First-principles data

According to r²SCAN+rVV10, MnK₆Te₄ in P6₃mc, no. 186 has an energy of formation of -1.16 eV/atom.

According to r²SCAN+U, VTiCrO₆ in P4₂nm, no. 102 has an energy of formation of -2.63 eV/atom.

According to r²SCAN+rVV10, U₂LaRb₃Te₆ in C2/m, no. 12 has an energy of formation of -1.41 eV/atom.

According to r²SCAN+rVV10, C₁₂H₁₀CuN₄O₄ in P2₁/c, no. 14 has an energy of formation of -0.01 eV/atom.

According to r²SCAN, GdLaO₂ in R3̄m, no. 166 has an energy of formation of -3.06 eV/atom.

According to r²SCAN+U, Ce₄CmO₉ in Imm2, no. 44 has an energy of formation of -3.73 eV/atom.

According to r²SCAN+rVV10, RuXeF7 in P21/c has an energy of formation of -1.54 eV/atom.

According to r²SCAN, MgCaP in I4/mmm, no. 139 has an energy of formation of -0.99 eV/atom.